Crystal	Symmetry	Method	Remark	Enthalpy of mixing ΔH_mix from the F-43m end members RbKHgTe and RbKHgSe [meV/atom]
Rb3K3Hg3Te2Se	Imm2, no. 44	r²SCAN+D4	doubtful: it includes the strain energy of another functional's geometry	-1.032